DFT results

formula; space group; system; method; remark; result
Ga2Mn2Se5; -; Si substitutional on Ga in a sheet, 25% Si doping; DFT (PBEsol); "not the ground state; doubtful"; E_vac − E_F 3.79 eV
Sr4N2HBr; R-3m; neutral Sr vacancy (3-fold site), relative to the pure elements, supercell of 32 atoms; BLYP+D3; doubtful: it includes the strain energy of another functional's geometry; E_form 4.78 eV
In5NP3As; R3m; (11-20) slab, 6.1 Å thick film; DFT (PBEsol); -; surface formation energy 0.62 J m-2
ordered LaZr0.25Ti0.75Si; I-42m; -; PET-OMAD-S (machine-learned potential); -; enthalpy of formation -0.58 eV per atom